Simulation summary

crystal & symmetry & theory & remark & result \\
\hline
SrMnIrP2 & I-4m2 & PET-OMat-S (machine-learned potential) & - & lowest optical phonon at the zone centre (negative if imaginary) 91.65 cm⁻¹ \\
Au$_{4}$Mg$_{3}$Y & P4/mmm, no. 123 & HSE06 hybrid DFT & - & density of states within about 0.2 eV of the Fermi level 0.353 states/eV per atom \\
CuAuIn4 & P4/mmm & HSE06 hybrid DFT & - & density of states within about 0.2 eV of the Fermi level 0.296 states/eV per atom \\
ZrNiSi & P4/nmm & r2SCAN meta-GGA & - & formation energy -0.91 eV per atom \\
Al$_{2}$BaS$_{4}$ & Cccm, no. 66 & DFT (PBEsol) & - & bulk modulus 36 GPa \\
ordered ZnSe$_{0.125}$Te$_{0.875}$ & P$\bar{4}$2m, no. 111 & DFT (PBEsol) & - & lowest optical phonon at the zone centre (negative if imaginary) 47.36 cm⁻¹ \\
AgAl$_{3}$As$_{2}$Te$_{2}$ & P$\bar{4}$m2, no. 115 & DFT-LDA & doubtful: it includes the strain energy of another functional's geometry & formation energy -0.34 eV per atom \\
BeCdTe$_{3}$Zn & Cc, no. 9 & HISS & - & bulk modulus 52 GPa \\